- diffusion of F along the Σ3 (111) symmetric tilt grain boundary with a [1-10] tilt axis in bcc Mo: GGA-PBEsol (remark: the same calculation in r2SCAN missed its lab check) segregation energy, E_seg, with respect to the most stable bulk site in Mo (negative for attraction) -2.26 eV